Calculated properties

When W solute at the (10-12)[1-210] symmetrical tilt grain boundary in hcp Ru (on the most open Ru site of the GB, 1 solute/0.69 nm²) is calculated with r²SCAN (remark: this method missed its lab check), the segregation energy from a substitutional site in bulk Ru (negative if bound) is -0.20 eV.